Computed values

rev-vdW-DF2 run on TaCp(CO)4 adsorbed on Si-terminated TaSi2(10-12) (remark: the surface itself rearranges) finished: longest carbon-carbon bond length in the adsorbate = 1.43 Å, longest C-O bond length in the adsorbate = 1.38 Å
rev-vdW-DF2 run on Ru(acac)3 on the Si-covered Ru(0001) surface (Si coverage 12.6 nm⁻²), 1.59 nm² cell, acac: acetylacetonate (remark: the surface itself rearranges; an adsorbed state may be short-lived; the layer has a lower arrangement that the search missed; the search may have missed a lower arrangement of the layer) finished: longest carbon-carbon bond length in the adsorbate = 1.50 Å, longest Ru-O bond length in the adsorbate = 2.01 Å, longest C-O bond length in the adsorbate = 1.29 Å
rev-vdW-DF2 run on cyclo[CH(CH₂CH₃)CH₂CH₂CH₂CH₂](ads) on RuAl(100), Al-terminated finished: longest carbon-carbon bond length in the adsorbate = 1.55 Å